Computed values

single Co adatom on 1.5% biaxially tensile-strained Cu(100) / transition-state theory on RPBE with r²SCAN+rVV10's prefactor (remark: not checked against measurements; the prefactor is assumed, and may be tenfold off) / exchange frequency per pathway with a surface atom at 25 °C: 1500 s⁻¹ / exchange frequency per pathway with a surface atom at 100 °C: 120000 s⁻¹ / exchange frequency per pathway with a surface atom at 250 °C: 1.7e+07 s⁻¹ / exchange frequency per pathway with a surface atom at 400 °C: 2.6e+08 s⁻¹